DFT results

PBE0@PBE run on rhombohedral CdLi2P2Zn (11-20) in R3m, #160, slab thickness = 4.2 Å finished: theoretical E_gap = 2.81 eV
DFT-HSE06 run on triclinic GeN4O2Si2Ti in P1, #1 finished: theoretical E_gap = 4.19 eV